First-principles data

| formula | case | functional | remark | Δn$_s$ in the atomic sphere relative to the same atom without the defect |
|---|---|---|---|---|
| a-InGaZnO$_4$ obtained at a quenching rate of 270 K ps⁻¹ | In atom (with a share of the trapped electrons; neighbours O at 2.12, 2.23, 2.38 and 2.51 Å; nearest metal Zn at 2.80 Å; 2.46 Å from the defect) at interstitial H (charge -1; as a hydroxyl; nearest metals Ga at 2.4 Å, In at 2.5 Å, Zn at 2.6 Å, In at 2.7 Å and Zn at 2.7 Å) | r2SCAN | a learned potential made the glass; it may ionize in a larger cell; metals trap two of the electrons, and in HSE06 such forms are almost never as stable as charge +1; includes a lasting rearrangement of the glass | 0.21 |